Calculated properties

At the PBE+D3(BJ) level, WNbS$_2$Se$_2$ (P3m1, no. 156) ((0001) plane strained biaxially by +2.4%, remaining dimensions unchanged) shows a density of states N(E) averaged over approximately E$_F$ ± 0.2 eV of 0.490 states/eV per atom.
At the RPBE+D3+SOC level, GaAl2Sb3 (P-3m1) shows a density of states N(E) averaged over approximately E$_F$ ± 0.4 eV of 0.520 states/eV per atom.
According to PET-MAD-S 1.6 (machine-learned potential), Ga$_3$P$_2$As (P3m1, no. 156) (at 8 GPa) has a mean atomic volume of 19.3 Å3/atom.
At the r2SCAN level, La3Co5HfO14 (P1) shows a net magnetization of 0.17 μ_B/atom.
According to HSE06, Sn$_2$GeSiO$_8$ (I-4, no. 82) ((100) biaxial strain, ε = +1.5%) has a theoretical minimum direct band gap of 3.227 eV.
According to PBEsol, Cu$_2$Al$_2$S$_3$Se (C2, no. 5) has a m$_e$* of 0.19 m_e.
According to PBE, CaSnTi$_2$O$_6$ (P4/mmm, no. 123) has a min. optical phonon freq. at Γ (imag. as negative) of -175.8 1/cm and a mean clamped-ion dielectric constant of 7.638.
According to rev-vdW-DF2, Sn3GeSe4 (Cm) has a formation enthalpy of -0.40 eV atom⁻¹.
At the PBE+D3(BJ) level, In$_2$SeS (P-6m2, no. 187) ((0001) biaxial strain, ε = +1%) shows a unit-cell parameter a of 3.985 Å, a lattice constant c of 16.30 Å, a ρ of 5.048 g/cm3, a mean nearest-neighbor separation of 2.601 Å, a minimum first-shell coordination distance d$_{min}$ of In of 2.557 Å and a longest center-to-vertex distance in the In coordination polyhedron of 2.794 Å.
According to r2SCAN, simple cubic Sn (at 1 GPa) has a Hill-averaged shear modulus G$_H$ of 17.32 GPa, a Young's modulus E in the Hill approximation of 47.23 GPa, a single-crystal elastic constant C11 of 133.8 GPa, a single-crystal elastic constant C12 of 19.55 GPa, a single-crystal elastic constant C44 of 5.44 GPa and a Poisson's ratio (Hill) of 0.363. When Sn (I41/amd) at ambient pressure is measured, the shear modulus is 20.8 GPa and the Poisson's ratio is 0.33 (293 K, annealed). When Sn (β, I41/amd) at ambient pressure is measured, the Young's modulus is 50 GPa.
According to PBEsol, Ba$_2$FeTaO$_6$ (P4/mmm, no. 123) (remark: not the ground state) has a density of states N(E) averaged over approximately E$_F$ ± 0.2 eV of 0.234 states/eV per atom, a spin polarization near E$_F$ of -56.08 % and a largest local magnetic moment (spin contribution) of 3.495 Bohr magnetons.
According to r2SCAN+rVV10, PbZrO$_3$ (P4mm, no. 99) ((001) biaxial strain, ε = -1%) has a m$_h$* (harmonic average over directions) of 0.564 m_e.
According to PET-MAD-S 1.6 (machine-learned potential), TiAs (Fm-3m, no. 225) has a K$_0$ of 110 GPa.
At the PBEsol level, Fe$_3$C (Pnma, no. 62) ((001) biaxial strain, ε = -2.4%) (remark: doubtful) shows a total energy per atom referenced to zero strain of 12.73 meV atom⁻¹.
At the PBEsol level, B2 CoAl (Pm-3m, no. 221) shows a K$_0$ of 194 GPa. Experimentally, it has a bulk modulus of 162 GPa (CsCl type).
At the PBE level, a two-dimensional structure of ZrSSe shows a formation enthalpy of -1.47 eV atom⁻¹.